DFT results

[DFT (r2SCAN)] CaMgPt₂ in #194: formation energy = -0.83 eV per atom
[DFT-PBE] EuGa in #12: formation energy = -0.50 eV per atom
[DFT (r2SCAN)] CsCuZn₂Se₃ in #17: formation energy = -0.81 eV per atom
[r²SCAN+rVV10] LiHoS2 in R-3m: formation energy = -2.15 eV per atom
[r²SCAN+U] KCoIO₆ in #74: formation energy = -0.82 eV per atom
[r²SCAN+U] AlCrVO₇ in #1: formation energy = -2.27 eV per atom
[DFT-PBE] GdZn₂ in #74: formation energy = -0.39 eV per atom
[r²SCAN+rVV10] KTaBr6 in F-43m: formation energy = -1.28 eV per atom
[DFT (r2SCAN)] CsRh₃Pb₅ in #191: formation energy = -0.20 eV per atom
[rev-vdW-DF2] LiTlO in #129: formation energy = -1.26 eV per atom
[DFT (r2SCAN)] Pt5Cu4Sb in P4/m: formation energy = -0.23 eV per atom
[r²SCAN+U] Li₂FeO₄ in #31: formation energy = -1.37 eV per atom